DFT results

At the RPBE+D3 level, the (110) surface of zinc-blende AlP (F-43m) (3.9 Å film) shows a surface formation energy of 0.9 J/m2.

According to GGA-PBE, Sn<sub>2</sub>GeSeTe<sub>2</sub> (P3m1, trigonal) has an elastic stiffness constant C<sub>13</sub> of 19.19 GPa, an elastic stiffness constant C<sub>33</sub> of 31.84 GPa, an elastic stiffness constant C<sub>44</sub> of 20.99 GPa and a Voigt-Reuss-Hill Poisson ratio ν<sub>VRH</sub> of 0.239.